With HSE06, we obtain for Al at the Pd position (4-fold site) in palladium silicide Pd2Si [P31m] (1 in 18) a density of states N(E) averaged over approximately E_F ± 0.4 eV of 0.158 states/eV per atom.
With WC, we obtain for C at the O position (2-fold site) in barium vanadium oxide Ba5V5O14 [P-3m1] (1 in 14) a density of states N(E) averaged over approximately E_F ± 0.4 eV of 0.310 states/eV per atom, a near-E_F spin polarization of 61.99 %, a M_tot per cell of 4.83 μ_B and a max. atomic spin moment m_s of 1.803 μ_B.